Computed values

| compound | method | shortest Sn-F distance (centre to ligand) [Å] | longest Sn-F distance (centre to ligand) [Å] | Sn-O distance (centre to ligand) [Å] | intrinsic atomic orbital charge on the central Sn [e] | Bader charge on the central Sn [e] |
|---|---|---|---|---|---|---|
| gaseous SnF4(OH2) | PBE0-D3(BJ) | 1.892 | 1.905 | 2.278 | 2.18 | 2.74 |